Computed values

* Σ5 (310) twin boundary in B20 CoSi: r²SCAN shortest Co-Co distance 2.57 Å, shortest Co-Si distance 2.18 Å, shortest Si-Si distance 2.50 Å
* Σ83 (735)[11-2] symmetric tilt grain boundary in fluorite CoSi2: r²SCAN (remark: may depend on the cell's size) shortest Co-Co distance 2.52 Å, shortest Co-Si distance 2.16 Å, shortest Si-Si distance 2.28 Å